DFT results

Formula; Symmetry; Theory; Result
Cr1 S8 Zr3; #166; r2SCAN+rVV10; electronic density of states at the Fermi level N(EF) 0.54 per eV per atom
La2Ni4Sb3P; P-4m2; r2SCAN; "electric field gradient Vzz at La 1.04 ×10²¹ V/m²; La quadrupolar asymmetry parameter ηQ 0.55; magnitude of the La quadrupole coupling constant 5.18 MHz; frequency of the uppermost La NQR line 1.08 MHz; electric field gradient Vzz at P -4.85 ×10²¹ V/m²; P quadrupolar asymmetry parameter ηQ 0.00"
Co1 O8 Rb1 S2; #2; r2SCAN+U; largest on-site spin moment (sphere-integrated) 3.05 μB
LaIrAl2; Cmcm; r2SCAN; "free-carrier plasma energy without interband screening 3.70 eV; minimum principal-axis bare plasma energy ħω_p,min 3.18 eV; lowest plasmon frequency 14.39 eV; plasmonic figure of merit −ε′/ε″ at 633 nm 0.11; solar absorptance at zero transmittance 44 %; luminous transmittance of a 10 nm thick film 31 %"
O8 Rb3 Sc1 Ta2; #164; r2SCAN shifted to the HSE06 gap; "energy at which direct absorption first reaches 1 per micrometre 6.02 eV; calculated optical absorption onset relative to Eg 0.13 eV; energy at which direct absorption first reaches 10 per micrometre 6.53 eV; absorption coefficient at 589 nm from direct transitions 0.00 per μm; ideal solar conversion efficiency of a 0.5 micron thick PV cell without phonon-assisted absorption 0.0 %"
Al1 Cr1 S4 Zn1; #74; r2SCAN; "hole effective mass along b 0.63 m0; hole mass parallel to the c-axis 1.3 m0; hole eff. mass (a direction) 2.2 m0"
V2OF5; P1; r2SCAN+U; "effective DOS Nv (T = 300 K) 3.8e+20 cm^-3; spacing between the uppermost valence band and the next one of like spin 0.04 eV; E_VBM − E_VBM(opposite spin) 2.84 eV"
Ag5 Cl6 Na1; #12; r2SCAN shifted to the HSE06 gap; "static index of refraction (electronic only) 1.98; electronic part of the relative permittivity (εel) 3.92; index of refraction at 589 nm 2.03; zero-frequency electronic birefringence Δn(0) 0.001; birefringence at 589 nm 0.002; constringence 27"
CaAg4Zn2; I4/mmm; r2SCAN; "electric field gradient Vzz at Ca -0.32 ×10²¹ V/m²; Ca quadrupolar asymmetry parameter ηQ 0.00; magnitude of the Ca quadrupole coupling constant 0.311 MHz; frequency of the uppermost Ca NQR line 0.067 MHz; electric field gradient Vzz at Ag 6.86 ×10²¹ V/m²; Ag quadrupolar asymmetry parameter ηQ 0.46"
HfMoFe4; F-43m; r2SCAN; "occupation n_5d per Hf atom 3.2; occupied Hf 5d band center relative to the Fermi level -2.24 eV; occupation n_4d per Mo atom 5.4; occupied Mo 4d band center relative to the Fermi level -1.87 eV; occupation n_3d per Fe atom 6.7; occupied Fe 3d band center relative to the Fermi level -2.50 eV"
Y4MnSe7; Cm; r2SCAN+rVV10; largest on-site spin moment (sphere-integrated) 4.39 μB
Au1 Rb1 Se2 Te1 U1; #63; r2SCAN+rVV10; spacing between the uppermost valence band and the next one of like spin 0.09 eV